Calculated properties

We ran MACE-MPA-0 (machine-learned potential) on cesium cobalt sulfide (CsCoS<sub>2</sub>) (space group Immm) (ε_[001] = -3.6%, uniaxial) (remark: doubtful: it relaxed to a cell whose proportions differ from the given one's by over 8%; without LO-TO splitting) and found that its highest phonon wavenumber at q = 0 (without LO–TO splitting) is 313 cm⁻¹. We ran HSE06 on PtCs<sub>2</sub>Cl<sub>2</sub>Br<sub>2</sub> (space group Pmm2) (-2% isotropic strain within the (001) plane) (remark: without LO-TO splitting) and found that its highest phonon wavenumber at q = 0 (without LO–TO splitting) is 309 cm⁻¹. We ran r2SCAN on intermetallic MoPt<sub>2</sub> (space group Immm) (ε_[100] = -0.5%, uniaxial) (remark: without LO-TO splitting) and found that its highest phonon wavenumber at q = 0 (without LO–TO splitting) is 181 cm⁻¹. When ordered In<sub>0.5</sub>Al<sub>0.5</sub>O (space group Cm) is calculated with r2SCAN+rVV10 (remark: without LO-TO splitting), the highest phonon wavenumber at q = 0 (without LO–TO splitting) is 881 cm⁻¹. When titanium telluride (Ti<sub>2</sub>Te) (space group P6<sub>3</sub>/mmc) is calculated with optB88-vdW (remark: without LO-TO splitting), the highest phonon wavenumber at q = 0 (without LO–TO splitting) is 318 cm⁻¹. When Li<sub>3</sub>PSe<sub>3</sub>S (space group Cm) is calculated with r2SCAN (remark: without LO-TO splitting), the highest phonon wavenumber at q = 0 (without LO–TO splitting) is 512 cm⁻¹. We ran PBEsol on Mg2SeTe (space group P3m1) (at 6 GPa) (remark: without LO-TO splitting) and found that its highest phonon wavenumber at q = 0 (without LO–TO splitting) is 336 cm⁻¹. When calcium zinc mercury fluoride (CaZnHgF<sub>6</sub>) (space group Imm2) is calculated with PBEsol (remark: without LO-TO splitting), the highest phonon wavenumber at q = 0 (without LO–TO splitting) is 399 cm⁻¹.